r²SCAN gives Ge2 Hf1 Nb1 Ni1 (C2/m) a density of states within about 0.4 eV of the Fermi level of 0.477 states/eV per atom.